Calculated properties

According to HSE06-D3(BJ)//r2SCAN+rVV10, the etch step (*Ge)(*Si)SiF2 + F(g) → (*Ge)SiF3 + *Si• (F• breaking the Si-Si back bond; once the site has reacted with 1 F2; Ge in place of one of the site's Si neighbours) on Si(100)-(2×1) surface with every surface dimer terminated by one F per atom (in-plane supercell area: 1.18 nm2) (remark: not checked against measurements; the path was followed in a higher electronic state) has a reaction energy (from the separated reactants to the product) of -3.85 eV. At the level of a mean-field microkinetic model on r2SCAN+rVV10//rev-vdW-DF2 (worse than guessing on published processes), thermal (plasma-free) ALD of Ru on Ru(10-11), Ru(dmbd)(CO)3 + N2H4 chemistry (doses: 10 Pa for 2 s then 100 Pa for 10 s, with 5 s purges, dmbd: 2,3-dimethylbutadiene) (remark: this model missed its lab check; the precursor already loosens a ligand as it lands; the model has no sink for the precursor's carbon, so any that stays limits growth) shows a lowest temperature of the ALD window (scanned from 50 to 400 °C) of 375 °C. At the DD-PBE0 on r2SCAN geometries level, an added Ir atom in a-SiCN:H (H content 21 at.%) (q = -1, E_F = E_g/2 above the VBM, average of the lowest-energy sites of all cells) (remark: not checked against measurements; the glass is a bond-switching model; the guest binds to a flaw of the glass in some cells; the glass settled further in some cells) shows a solution energy (against a free Ir atom) of -6.17 eV. At the optB88-vdW//rev-vdW-DF2 level, the reaction Pt(CH3C(O)CHC(CH2)O)(acac)* → Pt(acac)* + CH3C(O)CHC(CH2)O* on Pt(111) (acac: acetylacetonate) (remark: this method puts whole depositions too far uphill) shows a reaction energy (each species adsorbed separately) of 0.58 eV. According to rev-vdW-DF2, the reaction CH3CH(CH3)OH* → CH3CH(CH2)OH* + H* on Mo(110) precovered with 5.3 Br per nm² (1.12 nm² cell) has a C-H distance in the transition state (breaking bond) of 1.50 Å, a magnitude of the transition state's imaginary frequency (rigid slab) of 1057 cm-1, a net Bader charge on the adsorbate in the transition state of -0.36 e and a zero-point correction to the forward barrier of -0.18 eV. At the HSE06-D3(BJ)//r2SCAN+rVV10 level, the reaction Mg* + CH3CN(g) → Mg(CH3CN)* at a top Mg atom (originally bonded to 5 F) on MgF2(110) (1.58 nm² cell) (remark: not checked against measurements) shows a reaction energy of the ligand's uptake of -1.21 eV. At the transition-state theory on r2SCAN+rVV10 level, the reaction Zr-O + CH3OH → Zr-OCH3 + H-O of one molecule with one Zr-O bond in ZrO2 in non-crystalline form (at one 2.18 Å Zr–O bond chosen for a low-energy product, with the attacked Zr bonded to 6 O and the leaving O bonded to 4 Zr at 100°, 103° and 106° to the bond) (remark: not checked against measurements; a learned potential made the glass; other bonds change too; the search is unsure in glasses with a metal; the attacked bond doesn't fully break; no tunnelling or back reaction) shows a log10 of the rate constant in s⁻¹ (once the molecule is beside the bond, 400 °C) of 3.2, a log10 of the rate per bond in s⁻¹ (in equilibrium with the gas at 1 bar, 400 °C) of -9.7, a log10 of the rate constant in s⁻¹ (once the molecule is beside the bond, 900 °C) of 7.5 and a log10 of the rate per bond in s⁻¹ (in equilibrium with the gas at 1 bar, 900 °C) of -4.1. At the DD-PBE0 on HSE06 geometries level, Mg on Si's site next to Sc on Si's site in 4H-SiC (space group P63mc) (4H polytype, charge 0, spin 3/2, on the hexagonal site of Si and the quasi-cubic site of Si, about Cs symmetry, nucleus: Sc with 4 C at 2.10 to 2.15 Å, part of the defect, 2.1 Å from the atom with the most spin) (remark: transition-metal guests' couplings missed their lab check; the ground state is unsure) shows an isotropic ⁴⁵Sc hyperfine coupling a of 7.14 MHz and an axial ⁴⁵Sc hyperfine coupling b (A∥ = a + 2b) of 7.59 MHz. At the level of a mean-field microkinetic model on rev-vdW-DF2 (worse than guessing on published processes), thermal ALD of ZrSi2 from the precursor ZrBr4 with SiH4 as second and H2 as third reactant on Si-terminated ZrSi2(021) (axes c < a < b) (doses: 10 Pa for 2 s then 100 Pa for 10 s then 100 Pa for 10 s, with 5 s purges) (remark: this model missed its lab check; some by-products' volatility is assumed; rests on which adsorbates are assumed to crowd each other) shows a lowest temperature of the ALD window (scanned from 50 to 400 °C) of 375 °C and a highest temperature of the ALD window (scanned from 50 to 400 °C) of 400 °C. According to B3LYP-D4/C-PCM, the intermediate in the aqueous cleavage of the Si-O bond of Si(OSiH3)2(O⁻)-OSiH3 (a cluster model of SiO2 in an alkali) by OH⁻ (3 further explicit waters, etchant at 1 mol/L, associative path; at this point: adduct) (remark: continuum solvation is poor at so high a charge) has a Si-O distance (bond to the leaving group) of 1.853 Å. According to a mean-field microkinetic model on r2SCAN+rVV10//rev-vdW-DF2 (worse than guessing on published processes), thermal ALD of MoSi2 on Mo/Si-terminated tetragonal MoSi2(110) from MoO2Cl2, then Si3H8 (doses: 10 Pa for 2 s then 100 Pa for 10 s, with 5 s purges) (remark: this model missed its lab check; some by-products' volatility is assumed; no growth of MoSi2, with solid SiO2 favoured; that may be false, as this functional puts deposition too far uphill) has a net Mo growth per cycle (100 °C) of 0.00 atoms/nm², a net Si growth per cycle (100 °C) of 0.00 atoms/nm², a net Mo growth per cycle (300 °C) of 0.00 atoms/nm², a net Si growth per cycle (300 °C) of 0.00 atoms/nm², a net Mo growth per cycle (400 °C) of 0.00 atoms/nm² and a net Si growth per cycle (400 °C) of 0.00 atoms/nm². At the r2SCAN on r2SCAN+rVV10 geometries level, a surface Hf atom (bonded to 6 O, and to F of the adsorbate; 3.7 Å below the adsorbate-free surface's top heavy atom) beside intact adsorbed MoF6 on amorphous HfO2 with 6.7 F atoms/nm² (surface coverage 0.84 nm⁻²) (remark: one small patch, and a learned potential made the glass; the surface is metastable, as it has a lower form; a bond of the surface opens) shows a Bader charge of Hf (ground state) of 2.65 e and a Bader charge of Hf (with the core hole, counting its charge) of 2.81 e.